First-principles data

LiBiS₂ (Fdd2) by DFT-r2SCAN → heat of formation -0.84 eV per atom
W₃TeS₅ (R3m) by DFT-HSE06 → computed bandgap 0.77 eV
Au₂CuAl (Fm3̄m) by DFT-PBEsol → K_0 161 GPa
Na7Be8MnSiO4(AsO4)7 (I-4), (100) surface by DFT-r2SCAN (remark: perhaps lowered by a distortion) → surface energy σ 1.19 J/m²